Simulation summary

C5H12CdCl3N (space group Cc); r2SCAN+rVV10 and r2SCAN (remark: signs depend on the cell's orientation); piezoelectric strain coefficient (d31): 0.0 pC/N; piezoelectric strain coefficient (d32): 2.4 pC/N; piezoelectric strain coefficient (d33): -5.4 pC/N; piezoelectric strain coefficient (d35): -6.3 pC/N
AsMg2P3Si2 (space group C2), at 600 K; r²SCAN; frequency below which heat is carried (50%): 59 cm-1; frequency below which heat is carried (90%): 160 cm-1